InGaZnO4 with an amorphous structure, O atom (bonded to 3 In and 1 Zn; 3.64 Å from the defect) at interstitial H (charge -1; as a hydroxyl; nearest metals Ga at 2.3 Å, Ga at 2.4 Å, Zn at 2.4 Å, In at 2.6 Å and Zn at 2.7 Å) by LAK on r2SCAN geometries (remark: such values missed their lab check; a learned potential made the glass; it may ionize in a larger cell; metals trap two of the electrons, and in HSE06 such forms are almost never as stable as charge +1; includes a lasting rearrangement of the glass; the sign means little, as η is near 1) => quadrupole coupling C_Q of ¹⁷O -2.44 MHz